First-principles data

Compound  Symmetry  Case  Method  Remark  Result
trigonal BGa4In3Sb8  P3m1  -2.4% axial strain in the [11-20] direction  GGA-PBEsol  -  E_strained − E_unstrained 3.986 meV per atom; longitudinal stress in uniaxial tension (+) or compression (−) -1.681 GPa
triclinic AgAu3Hg4S4 (silver gold mercury sulfide)  P-1  +3% biaxial strain in (100), no Poisson relaxation  r2SCAN meta-GGA  -  E_strained − E_unstrained 9.392 meV per atom; mean in-plane normal stress in the tension-positive convention 1.888 GPa
rhombohedral AlGa3O6 (aluminum gallium oxide)  R3  +2% isotropic strain within the (0001) plane  CHGNet 0.3.0 (machine-learned potential)  -  E_strained − E_unstrained 9.281 meV per atom; mean in-plane normal stress in the tension-positive convention 7.342 GPa
monoclinic Ba2LaNbO6 (barium lanthanum niobium oxide)  C2/m  +1.5% [010]/[100] shear strain  r2SCAN meta-GGA  -  E_strained − E_unstrained 0.322 meV per atom; shear stress 0.439 GPa
hexagonal Sc5Ge3 (scandium germanide)  P63/mcm  +1.5% isotropic strain within the (0001) plane  PET-OMAD-S (machine-learned potential)  -  E_strained − E_unstrained 5.798 meV per atom; mean in-plane normal stress in the tension-positive convention 3.085 GPa
Cu4Ge2TeSSe4  Cm  -1% biaxial strain in the (010) plane  GGA-PBEsol  -  E_strained − E_unstrained 1.760 meV per atom; mean in-plane normal stress in the tension-positive convention -1.257 GPa
monoclinic AuCaGeNaS4  C2  -1.5% isotropic strain within the (010) plane  MACE-MPA-0 (machine-learned potential)  -  E_strained − E_unstrained 2.294 meV per atom; mean in-plane normal stress in the tension-positive convention -1.023 GPa
Ge2STe  R3m  +0.75% biaxial strain in the (0001) plane  optB86b-vdW  -  E_strained − E_unstrained 0.796 meV per atom; mean in-plane normal stress in the tension-positive convention 0.723 GPa
Hg3ZnS2Se2  Cmm2  -3% uniaxial strain along [100]  PET-OMat-S+D3(BJ) (machine-learned potential)  -  E_strained − E_unstrained 3.278 meV per atom; longitudinal stress in uniaxial tension (+) or compression (−) -1.278 GPa
tetragonal Nb-Mo-Ru-Ag compound Nb2MoRu4Ag  P4/mmm  -2% isotropic strain within the (001) plane  MACE-MPA-0 (machine-learned potential)  doubtful: it relaxed to a cell whose proportions differ from the given one's by over 8%  E_strained − E_unstrained 6.175 meV per atom; mean in-plane normal stress in the tension-positive convention -3.182 GPa
orthorhombic magnesium orthotitanate  Imma  -1.6% isotropic strain within the (010) plane  rigid-ion Morse (force field)  -  E_strained − E_unstrained 4.893 meV per atom; mean in-plane normal stress in the tension-positive convention -4.540 GPa
orthorhombic Ta-W compound Ta3W13  Amm2  +1% axial strain in the [010] direction  EAM (force field)  -  E_strained − E_unstrained 1.820 meV per atom; longitudinal stress in uniaxial tension (+) or compression (−) 3.613 GPa